Simulation summary

formula	case	functional	remark	result
substrate-free HfO₂ film 6 cation layers thick, cut parallel to the (001) plane of the non-polar Pbcn crystal	4.9 x 5.7 x 5.2 Å reference cell for hkl, uncovered surfaces	r²SCAN+rVV10	not checked against measurements	surface energy (mean of both faces) 2.02 J/m²; energy relative to the bulk monoclinic (P21/c) phase 708.1 meV per cation; energy of the crystal that it was cut from relative to the bulk monoclinic (P21/c) phase 120.4 meV per cation; magnitude of the difference between its faces' vacuum levels 0.00 eV
a free-standing (112) film of 8 cation layers cut from tetragonal (P42/nmc) ZrO2	indexed on a 3.6 × 3.6 × 5.2 Å cell, at +1.5% biaxial strain, bare	r²SCAN+rVV10	not checked against measurements; it may have no barrier to the lower form; only metastable	surface energy (mean of both faces, relative to the equally strained crystal) 1.93 J/m²; energy relative to the bulk monoclinic (P21/c) phase without strain 649.0 meV per cation; energy above the lowest structure found for this film 62 meV per cation; magnitude of the difference between its faces' vacuum levels 0.00 eV
Pca2_1 Hf₀.₅Zr₀.₅O₂ (011) slab in vacuum (8 cation layers)	polar axis c, Hf and Zr in alternate planes, at -1.5% biaxial strain, with 1 × (OH⁻ added on the positive face and H⁺ added on the negative face) per 36 Å² cell	r²SCAN on r²SCAN+rVV10 geometries	not checked against measurements	surface energy (mean of both faces, relative to the equally strained crystal and free H2O at 0 K) 1.15 J/m²; energy relative to the bulk monoclinic (P21/c) phase without strain and free H2O at 0 K 406.3 meV per cation; energy of the equally strained crystal that it was cut from relative to the bulk monoclinic (P21/c) phase without strain 78.8 meV per cation